Calculated properties

cyclopentadiene on the Ir(100) surface by detailed balance with unit sticking on optB88-vdW//rev-vdW-DF2 (remark: the same calculation in rev-vdW-DF2 missed its lab check on binding energies) => log10 of the rate constant for desorption in s⁻¹ at 200 °C -11.9, log10 of the rate constant for desorption in s⁻¹ at 300 °C -6.6, log10 of the rate constant for desorption in s⁻¹ at 400 °C -2.9